First-principles data

We ran HSE on Li4HgCdSn2S8 in P1 and found that its computed band gap is 2.78 eV.